DFT results

HSE06 on r2SCAN geometries run on amorphous InGaZnO4 (cooled at 3 K/ps), Zn atom (with a share of the trapped electrons; neighbours O at 1.95, 1.96 and 2.10 Å; nearest metal In at 2.49 Å; 3.08 Å from the defect) at interstitial H (charge -1; as a hydroxyl; nearest metals Ga at 2.3 Å, Zn at 2.5 Å, Zn at 2.6 Å, In at 3.0 Å and Zn at 3.1 Å) (remark: such values missed their lab check; a learned potential made the glass; it may ionize in a larger cell; metals trap two of the electrons, and in HSE06 such forms are almost never as stable as charge +1) finished: ⁶⁷Zn quadrupole coupling C_Q (eQV_zz/h) = 22.6 MHz, asymmetry parameter η of the electric field gradient tensor = 0.61
HSE06 on r2SCAN geometries run on a-In–Ga–Zn–O with cation ratio In:Ga:Zn = 1:1:4, Zn atom (bonded to 4 O; to 5 O without the defect; 3.80 Å from the defect) at an O vacancy (charge 0; the missing O was bonded to 2 Ga and 1 Zn; nearest metals Ga at 1.4 Å, Ga at 1.6 Å, Zn at 1.7 Å, Ga at 3.1 Å and Ga at 3.5 Å) (remark: such values missed their lab check; a learned potential made the glass) finished: ⁶⁷Zn quadrupole coupling C_Q (eQV_zz/h) = -8.6 MHz
r2SCAN meta-GGA run on a-In–Ga–Zn–O with cation ratio In:Ga:Zn = 1:3:6, Zn atom (bonded to 4 O; to 5 O without the defect; 2.38 Å from the defect) at an O vacancy holding two H (charge +2; as one H on metal and a hydroxyl; the missing O was bonded to 1 Ga and 3 Zn; nearest metals Ga at 1.7 Å, Zn at 2.0 Å, Zn at 2.1 Å, Zn at 2.4 Å and Ga at 3.3 Å) (remark: such values missed their lab check; a learned potential made the glass; includes a lasting rearrangement of the glass) finished: ⁶⁷Zn quadrupole coupling C_Q (eQV_zz/h) = -14.9 MHz, asymmetry parameter η of the electric field gradient tensor = 0.27
LAK on r2SCAN geometries run on a-In–Ga–Zn–O with cation ratio In:Ga:Zn = 2:1:1, Zn atom (neighbours O at 1.91, 1.93 and 1.99 Å; H at 1.73 Å; nearest metal Zn at 2.94 Å; 1.73 Å from the defect) at an O vacancy holding one H (charge -1; as H on metal; the missing O was bonded to 3 In and 1 Zn; nearest metals Zn at 1.9 Å, In at 2.2 Å, In at 2.2 Å, In at 2.8 Å and Zn at 3.5 Å) (remark: such values missed their lab check; a learned potential made the glass; it may ionize in a larger cell; metals trap two of the electrons, and in HSE06 such forms are almost never as stable as charge +1; the sign means little, as η is near 1) finished: ⁶⁷Zn quadrupole coupling C_Q (eQV_zz/h) = -16.4 MHz, asymmetry parameter η of the electric field gradient tensor = 0.91
LAK on r2SCAN geometries run on amorphous In-Ga-Zn oxide (In:Ga:Zn = 1:3:2), Zn atom (bonded to 4 O; 3.71 Å from the defect) at interstitial H (charge -1; as a hydroxyl; nearest metals Ga at 2.4 Å, Ga at 2.5 Å, Zn at 2.6 Å, Zn at 2.7 Å and In at 2.8 Å) (remark: such values missed their lab check; a learned potential made the glass; metals trap two of the electrons, and in HSE06 such forms are almost never as stable as charge +1) finished: ⁶⁷Zn quadrupole coupling C_Q (eQV_zz/h) = -16.2 MHz
LAK on r2SCAN geometries run on a-In–Ga–Zn–O with cation ratio In:Ga:Zn = 1:4:1, Zn atom (bonded to 4 O; 2.62 Å from the defect) at interstitial H (charge -1; as a hydroxyl; nearest metals Ga at 2.4 Å, Zn at 2.6 Å, In at 2.8 Å, In at 2.9 Å and Ga at 3.2 Å) (remark: such values missed their lab check; a learned potential made the glass; metals trap two of the electrons, and in HSE06 such forms are almost never as stable as charge +1) finished: ⁶⁷Zn quadrupole coupling C_Q (eQV_zz/h) = 25.8 MHz
HSE06 on r2SCAN geometries run on amorphous indium zinc oxide with an atomic In:Zn ratio of 1:5, Zn atom (bonded to 4 O; 3.25 Å from the defect) at interstitial H (charge -1; as H on metal; nearest metals Zn at 1.6 Å, Zn at 1.7 Å, Zn at 2.4 Å, Zn at 2.6 Å and Zn at 3.1 Å) (remark: such values missed their lab check; a learned potential made the glass; usually not the lowest form at this charge) finished: ⁶⁷Zn quadrupole coupling C_Q (eQV_zz/h) = 16.7 MHz
LAK on r2SCAN geometries run on amorphous indium zinc oxide with an atomic In:Zn ratio of 1:3, Zn atom (bonded to 4 O at 1.98 to 2.05 Å), pristine, quenched model 1 (remark: such values missed their lab check; a learned potential made the glass) finished: ⁶⁷Zn quadrupole coupling C_Q (eQV_zz/h) = 21.9 MHz
r2SCAN meta-GGA run on amorphous In-Ga-Zn oxide (In:Ga:Zn = 1:1:2), Zn atom (bonded to 4 O; 2.99 Å from the defect) at interstitial H (charge -1; as H on metal; nearest metals Zn at 1.7 Å, Zn at 1.7 Å, Ga at 2.5 Å, Zn at 3.0 Å and Ga at 3.2 Å) (remark: such values missed their lab check; a learned potential made the glass; usually not the lowest form at this charge) finished: ⁶⁷Zn quadrupole coupling C_Q (eQV_zz/h) = 23.9 MHz, asymmetry parameter η of the electric field gradient tensor = 0.46
LAK on r2SCAN geometries run on amorphous In-Zn oxide (In:Zn = 2:1), Zn atom (bonded to 4 O and 1 H; to 5 O without the defect; 1.74 Å from the defect) at interstitial H (charge -1; as H on metal; nearest metals Zn at 1.6 Å, Zn at 1.7 Å, In at 3.0 Å, Zn at 3.3 Å and In at 3.4 Å) (remark: such values missed their lab check; a learned potential made the glass; usually not the lowest form at this charge) finished: ⁶⁷Zn quadrupole coupling C_Q (eQV_zz/h) = 12.6 MHz
LAK on r2SCAN geometries run on a-In–Ga–Zn–O with cation ratio In:Ga:Zn = 2:2:1, Zn atom (bonded to 5 O; to 4 O without the defect; 3.75 Å from the defect) at interstitial H (charge -1; as H on metal; nearest metals Zn at 1.6 Å, In at 2.0 Å, In at 3.3 Å, Ga at 3.4 Å and In at 3.6 Å) (remark: such values missed their lab check; a learned potential made the glass; usually not the lowest form at this charge; includes a lasting rearrangement of the glass) finished: ⁶⁷Zn quadrupole coupling C_Q (eQV_zz/h) = 13.1 MHz
HSE06 on r2SCAN geometries run on amorphous In-Zn oxide (In:Zn = 1:1), Zn atom (bonded to 4 O; 3.22 Å from the defect) at an O vacancy holding two H (charge 0; as two H on metals; the missing O was bonded to 3 In and 1 Zn; nearest metals Zn at 1.9 Å, In at 2.1 Å, In at 2.2 Å, In at 2.7 Å and Zn at 3.2 Å) (remark: such values missed their lab check; a learned potential made the glass) finished: ⁶⁷Zn quadrupole coupling C_Q (eQV_zz/h) = 27.6 MHz
r2SCAN with semicore states run on a-In–Ga–Zn–O with cation ratio In:Ga:Zn = 2:1:2, Zn atom (bonded to 4 O at 1.97 to 2.00 Å), pristine, quenched model 1 (remark: such values missed their lab check; a learned potential made the glass) finished: ⁶⁷Zn quadrupole coupling C_Q (eQV_zz/h) = 17.1 MHz
HSE06 on r2SCAN geometries run on amorphous Ga-Zn oxide (Ga:Zn = 1:1), Zn atom (with a share of the trapped electrons; neighbours O at 1.95, 2.06 and 2.08 Å; nearest metal Zn at 2.41 Å; 2.5 Å from the defect) at interstitial H (charge -1; as a hydroxyl; nearest metals Ga at 2.5 Å, Ga at 2.5 Å, Zn at 2.5 Å, Zn at 2.6 Å and Zn at 2.8 Å) (remark: such values missed their lab check; a learned potential made the glass; metals trap two of the electrons, and in HSE06 such forms are almost never as stable as charge +1) finished: ⁶⁷Zn quadrupole coupling C_Q (eQV_zz/h) = -13.5 MHz, asymmetry parameter η of the electric field gradient tensor = 0.71
r2SCAN meta-GGA run on a-In–Ga–Zn–O with cation ratio In:Ga:Zn = 5:1:6, Zn atom (bonded to 4 O; 3.49 Å from the defect) at interstitial H (charge +1; as a hydroxyl; nearest metals In at 2.6 Å, In at 2.6 Å, In at 2.7 Å, In at 2.8 Å and Zn at 3.5 Å) (remark: such values missed their lab check; a learned potential made the glass; includes a lasting rearrangement of the glass) finished: ⁶⁷Zn quadrupole coupling C_Q (eQV_zz/h) = 20.7 MHz, asymmetry parameter η of the electric field gradient tensor = 0.35
r2SCAN meta-GGA run on a-In–Ga–Zn–O with cation ratio In:Ga:Zn = 4:2:3, Zn atom (bonded to 4 O; 3.23 Å from the defect) at an O vacancy holding one H (charge +1; as H on metal; the missing O was bonded to 1 In, 1 Ga and 1 Zn; nearest metals Ga at 1.8 Å, In at 2.1 Å, Zn at 2.4 Å, In at 3.2 Å and Zn at 3.3 Å) (remark: such values missed their lab check; a learned potential made the glass) finished: ⁶⁷Zn quadrupole coupling C_Q (eQV_zz/h) = -21.5 MHz, asymmetry parameter η of the electric field gradient tensor = 0.72
LAK on r2SCAN geometries run on amorphous gallium zinc oxide with an atomic Ga:Zn ratio of 5:1, Zn atom (bonded to 4 O; 3.23 Å from the defect) at an O vacancy holding one H (charge +1; as H on metal; the missing O was bonded to 3 Ga; nearest metals Ga at 1.8 Å, Ga at 2.0 Å, Ga at 2.0 Å, Zn at 3.2 Å and Ga at 3.4 Å) (remark: such values missed their lab check; a learned potential made the glass; includes a lasting rearrangement of the glass) finished: ⁶⁷Zn quadrupole coupling C_Q (eQV_zz/h) = 18.4 MHz
r2SCAN meta-GGA run on amorphous indium zinc oxide with an atomic In:Zn ratio of 1:2, Zn atom (bonded to 5 O; 3.36 Å from the defect) at an O vacancy (charge +2; the missing O was bonded to 3 In and 2 Zn; nearest metals Zn at 2.2 Å, In at 2.4 Å, In at 2.4 Å, Zn at 2.4 Å and In at 2.6 Å) (remark: such values missed their lab check; a learned potential made the glass) finished: ⁶⁷Zn quadrupole coupling C_Q (eQV_zz/h) = 17.1 MHz, asymmetry parameter η of the electric field gradient tensor = 0.23
HSE06 on r2SCAN geometries run on amorphous Ga-Zn oxide (Ga:Zn = 1:5), Zn atom (bonded to 4 O; 3.00 Å from the defect) at interstitial H (charge -1; as H on metal; nearest metals Zn at 1.6 Å, Zn at 2.7 Å, Zn at 2.8 Å, Zn at 3.0 Å and Zn at 3.2 Å) (remark: such values missed their lab check; a learned potential made the glass; usually not the lowest form at this charge; includes a lasting rearrangement of the glass) finished: ⁶⁷Zn quadrupole coupling C_Q (eQV_zz/h) = 32.7 MHz